Calculated properties

At the r2SCAN+rVV10 level, tetragonal ordered Hg$_{0.5}$Cd$_{0.5}$Se [I-42d] shows a bulk modulus divided by modulus of rigidity of 3.98, a longitudinal speed of sound of 3.24 km s⁻¹, a transverse wave speed c$_T$ of 1.41 km s⁻¹, an average elastic wave velocity v$_m$ of 1.59 km s⁻¹, a Debye temperature T$_D$ of 155 K and a minimum phonon thermal conductivity of 0.36 W m-1 K-1. At the r2SCAN meta-GGA level, rhombohedral Mg$_2$Pd$_2$In [R-3m] shows a maximum ρλ over the transport axes of 14.3 ×10⁻¹⁶ Ω m². At the r2SCAN meta-GGA level, tetragonal Gd$_2$Ti$_2$O$_5$S$_2$ [I4/mmm] shows an E$_{form}$ of -3.17 eV/atom. At the r2SCAN meta-GGA level, tetragonal HfTiSnO$_6$ [P4$_2$nm] shows an in-plane (ab) hole effective mass of 1.8 m₀ and a hole effective mass along c of 2.1 m₀. According to r2SCAN+rVV10, orthorhombic La$_2$MnSnSe$_5$ [Cmc2$_1$] has an effective hole mass parallel to a of 0.51 m₀, a hole effective mass along c of 1.0 m₀ and a b-axis hole mass m$_h$,b of 2.7 m₀. According to r2SCAN meta-GGA, monoclinic La$_3$RhAl [C2/m] has a number of 3p electrons per aluminum atom in filled states of 2.1 and an occupied Al 3p band center relative to the Fermi level of -1.62 eV. According to r2SCAN meta-GGA, rhombohedral Ba$_3$Rh$_7$In$_2$ [R-3m] has a maximum ρλ over the transport axes of 48.0 ×10⁻¹⁶ Ω m². According to r2SCAN+rVV10, monoclinic Ba$_6$AuSe$_2$I$_3$ [C2/m] has a first-neighbor distance r(Ba–Au) of 3.23 Å, a first-neighbor distance r(Ba–Se) of 3.27 Å and a first-neighbor distance r(Ba–I) of 3.59 Å. At the r2SCAN meta-GGA level, half-Heusler MgCuSn shows an ε$_2$^inter(0.5 eV) of 35, an ε$_2$^inter(0.75 eV) of 19, an ε$_2$^inter(1 eV) of 6.5, an ε$_2$^inter(1.25 eV) of 3.3, an ε$_2$^inter(1.5 eV) of 2.0 and an ε$_2$^inter(2 eV) of 1.0. According to r2SCAN+rVV10, rhombohedral Ag$_3$ZrBr$_8$ [R-3m] has a V/N of 28.4 Å³ per atom. According to r2SCAN meta-GGA, monoclinic K$_2$Li$_2$ThS$_4$ [C2/m] has an electron DOS mass m$_{de}$ of 2.0 m₀, an electron effective density of states (Nc) at room temperature of 7e+19 cm^-3, an energy separation between the two lowest conduction bands of 0.75 eV, a m$_h$* of 2.9 m₀, a m$_{dh}$* of 4.3 m₀ and an effective density of states in the valence band at room temperature of 2.3e+20 cm^-3. At the r2SCAN meta-GGA level, monoclinic Pa$_2$Np$_2$S$_7$ [Cm] shows an average atomic basin volume of protactinium from Bader analysis of 19.1 Å^3, an average atomic basin volume of neptunium from Bader analysis of 20.2 Å^3 and an average atomic basin volume of sulfur from Bader analysis of 23.5 Å^3.